Computed values

crystal & space group & functional & result \\
\hline
Fe2V4O13 & C2/m & r2SCAN+U & maximum local moment m$_{max}$ 3.91 μ_B; μ$_{0M}$ 0.00 T; ferromagnetic stabilization energy relative to the lowest competing magnetic order -108.6 meV per magnetic atom \\
CuS$_{4}$Zr$_{2}$ & No. 227 & r2SCAN+rVV10 & theoretical density 4.46 g cm⁻³; energy above the lowest-energy combination of other phases -5 meV/atom; cohesive energy 5.61 eV atom⁻¹; density of states at the Fermi level 0.38 per eV per atom \\
Li$_{2}$MnO$_{4}$Sn & No. 13 & r2SCAN+U & theoretical density 5.04 g cm⁻³; energy above the lowest-energy combination of other phases 22 meV/atom \\
B$_{2}$CoLu & No. 62 & r²SCAN & theoretical density 9.86 g cm⁻³; energy above the lowest-energy combination of other phases 54 meV/atom; cohesive energy 5.93 eV atom⁻¹; density of states at the Fermi level 0.24 per eV per atom \\